Computed values

SnGe7Si4 [P3m1, No. 156]
functional: DFT-PBEsol
formation energy: 0.07 eV/atom

Ag2CaSnS4 [I-42m, No. 121]
functional: DFT-PBEsol
formation energy: -0.70 eV/atom

InGa3Sb4 [I-42m]
functional: DFT (LDA)
formation energy: -0.12 eV/atom

In2Te3 [R-3c]
functional: DFT-PBEsol
formation energy: -0.20 eV/atom
expt.: In2Te3 (F-43m): formation enthalpy = -191.7 kJ/mol

In2TeSeH2 [P-6m2, No. 187]
functional: PET-OMat-S (machine-learned potential)
formation energy: 0.18 eV/atom

zinc-blende GaSb [F-43m]
functional: vdW-DF-C09
formation energy: -0.11 eV/atom
expt.: formation enthalpy = -43.9 kJ/mol, or -0.227 eV/atom (298 K)

ordered Sr0.25Ca0.75Ag2 [Cm, No. 8]
functional: DFT-r2SCAN
formation energy: -0.28 eV/atom

InGeTe3 [P-31m]
functional: TPSS
remark: doubtful: it includes the strain energy of another functional's geometry
formation energy: -0.19 eV/atom

CsRbCd2As2 [P-3m1]
functional: DFT-PBEsol
formation energy: -0.37 eV/atom

IrCuAl2 [P63mc, No. 186]
functional: DFT-r2SCAN
formation energy: -0.58 eV/atom

CsIrS2 [R-3m]
functional: DFT-PBEsol
formation energy: -0.74 eV/atom

In2Al2N3P [Pmm2, No. 25]
functional: DFT-HSE06
formation energy: -0.45 eV/atom

Ag2HgSiO4 [I-42m, No. 121]
functional: r²SCAN+rVV10
formation energy: -1.24 eV/atom

Ag7Si [Fm-3m, No. 225]
functional: DFT-r2SCAN
formation energy: 0.11 eV/atom

TaAl5 [Cm]
functional: GAM
formation energy: -0.11 eV/atom

Ca3MgSe4 [Imm2, No. 44]
functional: DFT (LDA)
formation energy: -1.74 eV/atom

Ca2ZnPAs [Cmc21, No. 36]
functional: DFT-PBEsol
formation energy: -1.01 eV/atom

Ca2Ti2SnSiO10 [C2]
functional: r²SCAN+D3(BJ)-ATM
formation energy: -3.02 eV/atom

SrTa2O6 [P-31m]
functional: DFT (LDA)
formation energy: -3.34 eV/atom

Cu2SbTe [P-6m2, No. 187]
functional: DFT-r2SCAN
formation energy: 0.04 eV/atom

Zr2AgAl2 [P4/mbm, No. 127]
functional: r²SCAN+rVV10
remark: doubtful: it includes the strain energy of another functional's geometry
formation energy: -0.41 eV/atom

LiBiSSe [R3m, No. 160]
functional: PET-OMAD-S (machine-learned potential)
formation energy: -0.76 eV/atom

CuInSnTe4 [I-4, No. 82]
functional: vdW-DF-cx
remark: doubtful: it includes the strain energy of another functional's geometry
formation energy: -0.13 eV/atom

Ba3ZnN2O [P4/mmm, No. 123]
functional: DFT-PBEsol
formation energy: -1.11 eV/atom